Task: estimate the r²SCAN-D4//ωB97X-D3(BJ) result for the gas-phase dissociative ionization e⁻ + Si(NMe2)3 → Si(NMe2)2 + NMe2⁺ (rearranged) + 2 e⁻ (remark: not checked against measurements).
Answer: thermochemical reaction threshold ΔE(0 K) 8.02 eV

Task: estimate the r²SCAN-D4//ωB97X-D3(BJ) result for the gas-phase dissociative electron attachment e⁻ + La(NMe2)2(OH) → La(NMe2)2⁻ + OH (remark: not checked against measurements).
Answer: thermochemical reaction threshold ΔE(0 K) 4.57 eV

Task: estimate the CCSD(T)//ωB97X-D3(BJ) result for the gas-phase dissociative ionization e⁻ + SnH2(NMe2)2 → SnH(NMe2)2⁺ + H + 2 e⁻ (remark: not checked against measurements).
Answer: thermochemical reaction threshold ΔE(0 K) 9.24 eV

Q: What does CCSD(T)//ωB97X-D3(BJ) give for the gas-phase dissociative electron attachment e⁻ + YCl3(SMe2) → YCl3⁻ + Me2S (remark: not checked against measurements)?
A: The thermochemical reaction threshold ΔE(0 K) is -0.27 eV.

Task: estimate the r²SCAN-D4//ωB97X-D3(BJ) result for the gas-phase dissociative ionization e⁻ + SePhCl → SePh + Cl⁺ + 2 e⁻ (remark: not checked against measurements).
Answer: thermochemical reaction threshold ΔE(0 K) 15.50 eV

Task: estimate the B2GP-PLYP-D3(BJ)//ωB97X-D3(BJ) result for the gas-phase dissociative electron attachment e⁻ + SbCl3(OMe2) → SbCl2(OMe2)⁻ (as loosely held pieces) + Cl (remark: not checked against measurements; a ground state's spin is unsure).
Answer: thermochemical reaction threshold ΔE(0 K) 1.62 eV

Task: estimate the PBE0-D3(BJ)//ωB97X-D3(BJ) result for the gas-phase ion-pair formation e⁻ + GaH2(hmds) → GaH2⁺ + hmds⁻ + e⁻ (hmds: bis(trimethylsilyl)amido) (remark: not checked against measurements).
Answer: thermochemical reaction threshold ΔE(0 K) 8.57 eV

Q: What does PBE0-D3(BJ)//ωB97X-D3(BJ) give for the gas-phase dissociative electron attachment e⁻ + CoFCl(tmeda) → CoF(tmeda)⁻ (as loosely held pieces) + Cl (tmeda: tetramethylethylenediamine) (remark: not checked against measurements)?
A: The thermochemical reaction threshold ΔE(0 K) is 4.77 eV.

Task: estimate the r²SCAN-D4//ωB97X-D3(BJ) result for the process e⁻ + Mn(SiH3)(CO)4 → Mn(SiH3)(CO)3⁻ + CO (DEA, gas phase) (remark: not checked against measurements; the double hybrid and the other functionals disagree; a ground state's spin is unsure).
Answer: thermochemical reaction threshold ΔE(0 K) -0.36 eV

Task: estimate the r²SCAN-D4//ωB97X-D3(BJ) result for the gas-phase dissociative ionization e⁻ + Ir(NMe2) → Ir + NMe2⁺ (rearranged) + 2 e⁻ (remark: not checked against measurements).
Answer: thermochemical reaction threshold ΔE(0 K) 8.93 eV

Q: What does CCSD(T)//ωB97X-D3(BJ) give for the gas-phase dissociative ionization e⁻ + ZrCp(OH)2 → ZrCp(OH)⁺ + OH + 2 e⁻ (remark: not checked against measurements)?
A: The thermochemical reaction threshold ΔE(0 K) is 11.37 eV.

Q: What does PBE0-D3(BJ)//ωB97X-D3(BJ) give for the gas-phase dissociative electron attachment e⁻ + MgCp(NEt2) → Mg(NEt2) + Cp⁻ (remark: not checked against measurements)?
A: The thermochemical reaction threshold ΔE(0 K) is 1.77 eV.

Q: What does PBE0-D3(BJ)//ωB97X-D3(BJ) give for the gas-phase dissociative ionization e⁻ + Zr(OMe)4(OMe2) → Zr(OMe)3(OMe2)⁺ + OCH3 + 2 e⁻ (remark: not checked against measurements)?
A: The thermochemical reaction threshold ΔE(0 K) is 8.85 eV.

Q: What does B2GP-PLYP-D3(BJ)//ωB97X-D3(BJ) give for the gas-phase dissociative ionization e⁻ + Mn(OH)(acac) → Mn(acac) + OH⁺ + 2 e⁻ (acac: acetylacetonato) (remark: not checked against measurements)?
A: The thermochemical reaction threshold ΔE(0 K) is 17.29 eV.

Q: What does r²SCAN-D4//ωB97X-D3(BJ) give for electron-impact ionization of the gaseous tetrahydrofuran adduct of Mo(CO)5 yielding the THF cation, neutral Mo(CO)5 and 2 electrons (thf: tetrahydrofuran) (remark: not checked against measurements)?
A: The thermochemical reaction threshold ΔE(0 K) is 10.05 eV.

Q: What does CCSD(T)//ωB97X-D3(BJ) give for dissociative electron ionisation of an isolated TiCl4(CO) molecule into TiCl3(CO)⁺, atomic chlorine and 2 outgoing electrons (remark: not checked against measurements; some of this molecule's thresholds have a large triples correction)?
A: The thermochemical reaction threshold ΔE(0 K) is 11.37 eV.